DFT results

HSE06 predicts that Cl_O in amorphous In-Ga-Zn-O (In:Ga:Zn = 1:3:6) (replacing O that was bonded to Zn at 1.93, 1.98, 2.00 and 2.11 Å, Fermi energy at the conduction band edge, with respect to ½Cl2 and ½O2) (remark: a learned potential made the glass; not checked against measurements; one site in one model) has a formation energy (charge +1) of 1.28 eV and a formation energy (charge -1) of 3.20 eV.
rev-vdW-DF2 gives adsorbed cyclo[CCH2CH2CHCHCHCH2CH] on the Al-terminated θ-CuAl2(001) surface (remark: this method missed its lab check) a formation energy (against CH4(g) and H2(g)) of 7.54 eV.
r2SCAN+rVV10//rev-vdW-DF2 predicts that cyclo-CCCH(O)CHCHCH adsorbed on Mo(321) (remark: the same calculation in rev-vdW-DF2 missed its lab check) has a formation energy (against H2O(g), CH4(g) and H2(g)) of 4.85 eV.
HISS predicts that interstitial H atom in the vicinity of the a-HfO2/a-InGa3Zn2O8 interface (distance to interface 1 = 1.4 Å, in a-InGa3Zn2O8, CN(O) = 1 at q = +1, CN(In) = 1 and CN(Zn) = 1 at q = -1, EF - E_VBM(a-InGa3Zn2O8) = 0, μ referenced to H2 molecules) (remark: one site in one model; includes a wider rearrangement of the stack; not checked against measurements) has a formation energy (charge -1) of 4.52 eV.
RPBE//rev-vdW-DF2 predicts that adsorbed Pt(PF3)2 on the Si-terminated (011) facet of PtSi (axes chosen so that b < a < c) (remark: the same calculation in rev-vdW-DF2 missed its lab check) has a formation energy (against Pt(s), HF(g), PH3(g) and H2(g)) of -3.80 eV.
r2SCAN+rVV10//rev-vdW-DF2 gives Co(0001) with adsorbed Co(CO)2 (remark: the same calculation in rev-vdW-DF2 missed its lab check) a formation energy (against Co(s), CH4(g), H2O(g) and H2(g)) of 3.61 eV.
r2SCAN+rVV10//rev-vdW-DF2 predicts that CCOH adsorbed on Cu(111) (remark: the same calculation in rev-vdW-DF2 missed its lab check) has a formation energy (against CH4(g), H2O(g) and H2(g)) of 4.75 eV.
rev-vdW-DF2 predicts that SiIOC(CH3)(CHC(CH3)(O)) adsorption on Ni/Si-terminated NiSi(111) (remark: this method missed its lab check) has a formation energy (against CH4(g), H2O(g), SiH4(g), HI(g) and H2(g)) of 1.70 eV.
HSE06 (relaxed in HSE06) predicts that amorphous InGaZnO4 with one O atom replaced by F (on the oxygen site formerly bound to gallium at 1.85 Å, zinc at 2.05 Å and indium at 2.16 and 2.55 Å, Fermi energy at the conduction band edge, with respect to ½F2 and ½O2) (remark: a learned potential made the glass; not checked against measurements; one site in one model) has a formation energy (charge +1) of -0.79 eV and a formation energy (charge -1) of 0.51 eV.
RPBE//rev-vdW-DF2 gives RuCp(CO) adsorbed on Ru(10-15) (remark: the same calculation in rev-vdW-DF2 missed its lab check) a formation energy (against Ru(s), CH4(g), H2O(g) and H2(g)) of 6.35 eV.
r2SCAN gives interstitial H atom in the vicinity of the a-Al2O3/a-In3GaZn2O8 interface (0.2 Å inside a-Al2O3 from interface 2, coordinated by 1 O (q = +1) or 1 Ga (q = -1), EF = EV of a-In3GaZn2O8, H2 molecule reference) (remark: one site in one model; its depth differs with its charge; not checked against measurements) a formation energy (charge +1) of -2.20 eV.
HISS gives O interstitial in amorphous In-Ga-O (In:Ga = 1:5) (site geometry at q = 0: peroxide, O(1)–Ga 1.93, 2.01 Å, O(2)–Ga 1.94, 2.18 Å, EF = EC, ½O2 reference) (remark: a learned potential made the glass; not checked against measurements, and a related check on crystals missed; one site in one model) a formation energy (charge 0) of 0.93 eV and a formation energy (charge -2) of -2.76 eV.
r2SCAN+rVV10//rev-vdW-DF2 predicts that Ir(211) with adsorbed C2 (remark: the same calculation in rev-vdW-DF2 missed its lab check) has a formation energy (against CH4(g) and H2(g)) of 2.59 eV.
HSE06 (relaxed in HSE06) predicts that O-site F in amorphous In-Ga mixed oxide ([In]:[Ga] = 1:2) (O site with d(O–Ga) = 1.78 Å and d(O–In) = 2.05, 2.12 Å in the defect-free cell, εF at CBM, μ = ½E(F2) and ½E(O2)) (remark: a learned potential made the glass; not checked against measurements; one site in one model) has a formation energy (charge +1) of -0.53 eV.
r2SCAN+rVV10//rev-vdW-DF2 predicts that Al(CH3CH(CH3)O)(C2H5) adsorbed on Al-terminated Al3Ti(110) (remark: the same calculation in rev-vdW-DF2 missed its lab check) has a formation energy (against Al(s), CH4(g), H2O(g) and H2(g)) of 1.20 eV.
RPBE//rev-vdW-DF2 predicts that Al[CH3CH(CH2)CH3]2 adsorbed on RuAl(100) terminated by a layer of Al atoms (remark: the same calculation in rev-vdW-DF2 missed its lab check) has a formation energy (against Al(s), CH4(g) and H2(g)) of 6.76 eV.